First-principles data

DFT-PBEsol gives Ag9 Ni1 Ta2 (P4/mmm) a calculated density of 11.69 g/cm³, a nearest-neighbor distance averaged over all atoms of 2.814 Å, a length of lattice vector a of 4.036 Å, a lattice parameter c of 12.13 Å and an Ag-site bond length averaged over the 12 nearest neighbours of 2.856 Å.
DFT-HSE06 predicts that Ba3 O5 Pb1 (P$\bar{4}$3m) has a calculated density of 6.090 g/cm³, a nearest-neighbor distance averaged over all atoms of 2.347 Å, a length of lattice vector a of 5.755 Å and a Pb-site bond length averaged over the 4 nearest neighbours of 2.045 Å.
DFT-HSE06 predicts that ordered Mg$_{0.75}$Cd$_{0.25}$O (Cmmm) has a calculated density of 5.014 g/cm³, a nearest-neighbor distance averaged over all atoms of 2.133 Å, a length of lattice vector a of 6.178 Å, a b-axis length of 8.710 Å, a lattice parameter c of 3.069 Å and a Cd-site bond length averaged over the 6 nearest neighbours of 2.268 Å.
DFT-r2SCAN predicts that Ta12 Ti1 W2 Zr1 (Fm$\bar{3}$) (+3% uniaxial strain along [110]) has a calculated density of 15.09 g/cm³, a nearest-neighbor distance averaged over all atoms of 2.693 Å, a minimum first-shell coordination distance d$_{min}$ of W of 2.893 Å, a first-shell W bond distance (max.) of 3.031 Å and an average lateral strain of -1.110 %.
DFT-r2SCAN gives As4 Te3 (R$\bar{3}$m) a calculated density of 6.092 g/cm³, a nearest-neighbor distance averaged over all atoms of 2.779 Å, a length of lattice vector a of 3.995 Å, a lattice parameter c of 40.38 Å and a mean first-shell distance ⟨R⟩ for the As site of 2.801 Å.
DFT-r2SCAN predicts that Zr6CoSe2 (P-62m) has a calculated density of 7.292 g/cm³, a nearest-neighbor distance averaged over all atoms of 2.737 Å, a length of lattice vector a of 7.493 Å, a lattice parameter c of 3.579 Å and a Co-site bond length averaged over the 6 nearest neighbours of 2.561 Å.
DFT-PBEsol predicts that Co5 Cu7 (Cmmm) has a calculated density of 9.365 g/cm³, a nearest-neighbor distance averaged over all atoms of 2.473 Å, a length of lattice vector a of 5.002 Å, a b-axis length of 14.93 Å, a lattice parameter c of 3.511 Å and a Co-site bond length averaged over the 12 nearest neighbours of 2.488 Å.
DFT-r2SCAN gives Br6 Cs2 K1 V1 (Fm$\bar{3}$m) a calculated density of 3.838 g/cm³, a nearest-neighbor distance averaged over all atoms of 2.895 Å, a length of lattice vector a of 11.31 Å and a mean first-shell distance ⟨R⟩ for the Br site of 2.546 Å.
r²SCAN+rVV10 gives B2 In1 P3 (P6$_{3}$/m) a calculated density of 3.341 g/cm³, a nearest-neighbor distance averaged over all atoms of 1.967 Å, a length of lattice vector a of 6.107 Å, a lattice parameter c of 7.060 Å and a P-site bond length averaged over the 2 nearest neighbours of 1.881 Å.
DFT-r2SCAN predicts that O8 Ta3 W1 (I4/mmm) has a calculated density of 11.66 g/cm³, a nearest-neighbor distance averaged over all atoms of 2.133 Å, a length of lattice vector a of 4.962 Å, a lattice parameter c of 9.882 Å and a W-site bond length averaged over the 8 nearest neighbours of 2.182 Å.
DFT-r2SCAN predicts that Al1 Cu3 Ga2 Te6 (Cm) (Cm order with 40% unlike pairs) has a calculated density of 5.639 g/cm³, a nearest-neighbor distance averaged over all atoms of 2.574 Å, a length of lattice vector a of 7.369 Å, a b-axis length of 12.79 Å, a lattice parameter c of 14.04 Å and a cell angle beta (conventional cell) of 90.03 deg.
DFT-r2SCAN gives Al2 As5 In4 N1 (Pm) a calculated density of 5.184 g/cm³, a nearest-neighbor distance averaged over all atoms of 2.400 Å, a length of lattice vector a of 7.070 Å, a b-axis length of 4.083 Å, a lattice parameter c of 10.01 Å and a cell angle beta (conventional cell) of 90.36 deg.
DFT-r2SCAN gives Li2YSbS4 (I-4m2) a calculated density of 3.599 g/cm³, a nearest-neighbor distance averaged over all atoms of 2.712 Å, a length of lattice vector a of 5.424 Å, a lattice parameter c of 11.07 Å and a Sb-site bond length averaged over the 6 nearest neighbours of 2.715 Å.
DFT-r2SCAN gives BaSrAl4Se4Te4 (C222) a calculated density of 4.303 g/cm³, a nearest-neighbor distance averaged over all atoms of 2.612 Å, a length of lattice vector a of 6.517 Å, a b-axis length of 11.76 Å, a lattice parameter c of 11.67 Å and a Sr-site bond length averaged over the 8 nearest neighbours of 3.450 Å.
DFT-r2SCAN gives B3 In4 N6 P1 (R3m) a calculated density of 5.830 g/cm³, a nearest-neighbor distance averaged over all atoms of 1.813 Å, a length of lattice vector a of 3.252 Å, a lattice parameter c of 56.59 Å and a mean first-shell distance ⟨R⟩ for the In site of 2.106 Å.
DFT-PBEsol predicts that C2 Cr2 Ti1 V1 (P6$_{3}$/mmc) has a calculated density of 6.043 g/cm³, a nearest-neighbor distance averaged over all atoms of 2.085 Å, a length of lattice vector a of 2.849 Å, a lattice parameter c of 17.74 Å and a V-site bond length averaged over the 12 nearest neighbours of 2.749 Å.
DFT-r2SCAN gives Mo2 Ti1 (P6$_{3}$/mmc) a calculated density of 7.907 g/cm³, a nearest-neighbor distance averaged over all atoms of 2.718 Å, a length of lattice vector a of 5.266 Å, a lattice parameter c of 8.387 Å and a mean first-shell distance ⟨R⟩ for the Mo site of 2.805 Å.
DFT-r2SCAN gives Au14 Mn1 Sn1 (P4/mmm) a calculated density of 17.12 g/cm³, a nearest-neighbor distance averaged over all atoms of 2.887 Å and an Au-site bond length averaged over the 12 nearest neighbours of 2.931 Å.
DFT-HSE06 gives Cl6 Cs2 K1 Mo1 (Fm$\bar{3}$m) a calculated density of 3.130 g/cm³, a nearest-neighbor distance averaged over all atoms of 2.790 Å, a length of lattice vector a of 10.92 Å and a mean first-shell distance ⟨R⟩ for the Cl site of 2.449 Å.
DFT-HSE06 predicts that Au2 K2 Te4 Ti1 (C222) has a calculated density of 6.057 g/cm³, a nearest-neighbor distance averaged over all atoms of 2.903 Å, a length of lattice vector a of 6.212 Å, a b-axis length of 14.61 Å, a lattice parameter c of 6.224 Å and a Ti-site bond length averaged over the 4 nearest neighbours of 2.613 Å.
DFT-PBEsol predicts that Fe1 Nd3 Sn1 (Pm$\bar{3}$m) (remark: doubtful) has a calculated density of 8.096 g/cm³, a nearest-neighbor distance averaged over all atoms of 2.704 Å, a length of lattice vector a of 4.994 Å and a Nd-site bond length averaged over the 2 nearest neighbours of 2.497 Å.
DFT-PBEsol predicts that CrNi6Pb (P4/mmm) has a calculated density of 10.67 g/cm³, a nearest-neighbor distance averaged over all atoms of 2.473 Å, a length of lattice vector a of 3.626 Å, a lattice parameter c of 7.237 Å and a Pb-site bond length averaged over the 12 nearest neighbours of 2.646 Å.
In the lab, GeO2 (amorphous, vitreous) shows a density of 3.637 g/cm³ (298 K). r²SCAN+D3(BJ) predicts that fluorite-type germanium oxide has a calculated density of 6.518 g/cm³, a nearest-neighbor distance averaged over all atoms of 2.053 Å, a length of lattice vector a of 4.742 Å and a Ge-site bond length averaged over the 8 nearest neighbours of 2.053 Å.
DFT-r2SCAN gives Co9 Hf2 Nb1 (R$\bar{3}$m) a calculated density of 11.05 g/cm³, a nearest-neighbor distance averaged over all atoms of 2.419 Å, a length of lattice vector a of 4.687 Å, a lattice parameter c of 23.22 Å and a Nb-site bond length averaged over the 20 nearest neighbours of 2.940 Å.
DFT-r2SCAN gives Ca1 Mn2 N3 (Cmcm) a calculated density of 4.147 g/cm³, a nearest-neighbor distance averaged over all atoms of 1.959 Å, a length of lattice vector a of 7.262 Å, a b-axis length of 9.111 Å, a lattice parameter c of 4.647 Å and a Ca-site bond length averaged over the 18 nearest neighbours of 3.074 Å.
DFT-PBEsol gives LiSmSe2 (R-3m) a calculated density of 5.658 g/cm³, a nearest-neighbor distance averaged over all atoms of 2.837 Å, a length of lattice vector a of 4.122 Å, a lattice parameter c of 18.86 Å and a Li-site bond length averaged over the 6 nearest neighbours of 2.822 Å.
DFT-PBEsol predicts that Cu2 Fr1 In1 S2 (C2/m) has a calculated density of 5.031 g/cm³, a nearest-neighbor distance averaged over all atoms of 2.509 Å, a length of lattice vector a of 9.899 Å, a b-axis length of 5.053 Å, a lattice parameter c of 7.534 Å and a cell angle beta (conventional cell) of 112.1 deg.
DFT-r2SCAN predicts that N2 O1 Ti2 (P$\bar{3}$m1) has a calculated density of 4.678 g/cm³, a nearest-neighbor distance averaged over all atoms of 2.024 Å, a length of lattice vector a of 3.266 Å, a lattice parameter c of 5.372 Å and an O-site bond length averaged over the 12 nearest neighbours of 2.513 Å.
DFT-PBEsol gives Co3Pd2Pt3 (P3m1) a calculated density of 15.02 g/cm³, a nearest-neighbor distance averaged over all atoms of 2.599 Å, a length of lattice vector a of 2.694 Å, a lattice parameter c of 17.15 Å and a mean first-shell distance ⟨R⟩ for the Pt site of 2.679 Å.
DFT-r2SCAN gives S3 Y8 (R$\bar{3}$m) a calculated density of 4.420 g/cm³, a nearest-neighbor distance averaged over all atoms of 3.048 Å, a length of lattice vector a of 3.779 Å, a lattice parameter c of 73.56 Å and a S-site bond length averaged over the 6 nearest neighbours of 2.740 Å.
DFT-r2SCAN predicts that Sc4 Se1 (Cmce) has a calculated density of 3.482 g/cm³, a nearest-neighbor distance averaged over all atoms of 2.650 Å, a length of lattice vector a of 6.972 Å, a b-axis length of 12.79 Å, a lattice parameter c of 5.534 Å and a Se-site bond length averaged over the 6 nearest neighbours of 2.646 Å.
DFT-PBEsol predicts that Ba2 O3 V1 (C2/m) has a calculated density of 6.664 g/cm³, a nearest-neighbor distance averaged over all atoms of 2.431 Å, a length of lattice vector a of 6.039 Å, a b-axis length of 3.516 Å, a lattice parameter c of 8.769 Å and a cell angle beta (conventional cell) of 90.19 deg.